Calculated properties

Task: estimate the EAM (force field) result for Fe2CoPtNi4 (Pmm2) (+1.5% uniaxial strain along [010]).
Answer: energy relative to the unstrained cell 0.701 meV/atom and uniaxial stress, positive in tension 1.358 GPa

Task: estimate the LDA result for RhSb3 (Im-3) (+2.4% biaxial strain in the (001) plane).
Answer: energy relative to the unstrained cell 18.56 meV/atom and mean in-plane stress, positive in tension 4.933 GPa

Task: estimate the PBE result for C2SiTi (P3m1, trigonal) (-0.5% uniaxial strain parallel to [0001]).
Answer: energy relative to the unstrained cell 0.133 meV/atom and uniaxial stress, positive in tension -0.722 GPa

Q: What does PBEsol give for SnSiO4 (Pmn21) (-0.75% biaxial strain in the (100) plane)?
A: The energy relative to the unstrained cell is 1.615 meV/atom and the mean in-plane stress, positive in tension is -3.157 GPa.